First-principles data

orthorhombic TaTiRu2 in Pmma, #51, superlattice with 1/1 periodicity by r²SCAN => average volume per atom 15.4 Å³ per atom
Zn2Pb2PBi2Sb in P1 by GGA-PBEsol => average volume per atom 31.1 Å³ per atom
cubic Sc2RuCu in Fm-3m, #225 by r²SCAN => average volume per atom 16.5 Å³ per atom
tetragonal Ca2ZrSiO6 in P4/mmm, #123, superlattice with 2/2 periodicity by rigid-ion Morse (force field) => average volume per atom 12.0 Å³ per atom